Calculated properties

crystal & case & functional & d$_{min}$(Cl–Co), adsorbate Cl to surface Co [Å] & d$_{max}$(Cl-Si) within the adsorbate [Å] & d_Si–H of the adsorbed species [Å] \\
\hline
SiHCl$_{3}$ adsorbed on a Co/Si-terminated CoSi(100) slab already carrying 1.3 iPr-amd per nm² & 1.56 nm² cell, iPr-amd: N,N'-diisopropylacetamidinate & rev-vdW-DF2 & 2.45 & 2.08 & 1.48 \\